First-principles data

In$_{2}$AlN$_{3}$ (space group P3m1, #156), +2% biaxial strain parallel to (0001), zero out-of-plane strain / GGA-PBE (remark: doubtful: the gap is so narrow that the bands may be inverted) / average electron effective mass 0.06 m_e
titanium orthosilicate (TiSiO$_{4}$) (space group C2, #5), ε$_{biax}$ = +2% in the (001) plane / RPBE (remark: doubtful) / average electron effective mass 7.29 m_e
germanium selenide (GeSe), 2D slab, under an in-plane biaxial strain of +1.6% / GGA-PBE / average electron effective mass 0.22 m_e
hafnium oxide (HfO$_{2}$), 2D slab / WC / average electron effective mass 1.43 m_e